DFT results

monolayer α-In2Se3 (octahedral In down) on NbS2
functional: r2SCAN+rVV10 with HSE06 band edges
remark: this method failed a lab check: a barrier's change between two contacts, against spectra
E_c − E_F at the interface: 0.742 eV
E_F − E_v at the interface: 0.796 eV

crystalline Hf3NbN4 on an amorphous Al2O3 substrate, with 4.5 interfacial O atoms per nm²
functional: r2SCAN with HSE06 band edges
remark: a learned potential made the glass; doubtful
E_F − E_v at the interface: 3.622 eV

In0.5625Ga0.4375As0.9375Sb0.0625/AlAs0.5Sb0.5 on InP(001)
functional: HSE06 + SOC
CBO (AlAs0.5Sb0.5 relative to In0.5625Ga0.4375As0.9375Sb0.0625): 0.920 eV
VBO (In0.5625Ga0.4375As0.9375Sb0.0625 relative to AlAs0.5Sb0.5): 0.130 eV
theoretical energy gap of In0.5625Ga0.4375As0.9375Sb0.0625: 0.516 eV
theoretical energy gap of AlAs0.5Sb0.5: 1.566 eV

Al0.5625Ga0.4375As0.375Sb0.625–Ga0.5625Al0.4375Sb heterointerface, pseudomorphic on GaSb(110)
functional: HSE06 + SOC
CBO (Ga0.5625Al0.4375Sb relative to Al0.5625Ga0.4375As0.375Sb0.625): 0.331 eV
VBO (Al0.5625Ga0.4375As0.375Sb0.625 relative to Ga0.5625Al0.4375Sb): -0.197 eV
theoretical energy gap of Al0.5625Ga0.4375As0.375Sb0.625: 0.973 eV
theoretical energy gap of Ga0.5625Al0.4375Sb: 1.107 eV

amorphous Dy2Ti2O7–Ge7Sn interface
functional: r2SCAN with hybrid band edges
remark: a learned potential made the glass; this method failed its lab check; 4f levels left out
CBO (Dy2Ti2O7 relative to Ge7Sn): 2.353 eV
VBO (Ge7Sn relative to Dy2Ti2O7): 2.746 eV

GaSe monolayer supported on ZrSiSe
functional: r2SCAN+rVV10 with HSE06 band edges
remark: this method failed a lab check: a barrier's change between two contacts, against spectra
E_c − E_F at the interface: 1.599 eV
E_F − E_v at the interface: 1.389 eV

AlSb–In0.5Al0.5P0.4375Sb0.5625 heterointerface, pseudomorphic on GaSb(001)
functional: HSE06 + SOC
CBO (In0.5Al0.5P0.4375Sb0.5625 relative to AlSb): -0.317 eV
VBO (AlSb relative to In0.5Al0.5P0.4375Sb0.5625): 0.107 eV
theoretical energy gap of AlSb: 1.456 eV
theoretical energy gap of In0.5Al0.5P0.4375Sb0.5625: 1.247 eV

Ti substituting for Ni at the NiSi0.5Ge0.5(10-1)/Si0.5Ge0.5(111) interface, 1.88·10¹⁴ at./cm²
functional: hybrid DFT (HSE06)
remark: a lone dopant may differ; an idealized interface; the same calculation in r2SCAN failed its lab check
electron Schottky barrier height: 0.69 eV
p-type Schottky barrier height: 0.23 eV

largely disordered Al3Zr on amorphous HfO2 with 2 O/nm² between them
functional: DFT (r2SCAN)
remark: a learned potential made the glass; this method failed its lab check
effective gate work function φ_m,eff: 3.517 eV

InAlAs2(001)–LaPt5 interface
functional: DFT (r2SCAN)
interfacial energy σ: 0.59 J m-2

3C-SiC(110)–PdH interface
functional: r2SCAN with HSE06 band edges
remark: this method failed its lab check
E_c − E_F at the interface: 0.47 eV
E_F − E_v at the interface: 1.75 eV

LaCu2(10-11) [P6/mmm] grown on ThGe(100) [Fm-3m]
functional: r2SCAN+rVV10
work of separation (WoS): 1.89 J m-2
shortest interfacial contact distance: 2.45 Å
junction contact potential: -0.68 eV